Computed values

ZrCdCu in P-6m2
functional: MS-PBEl
V/N: 18 A^3/atom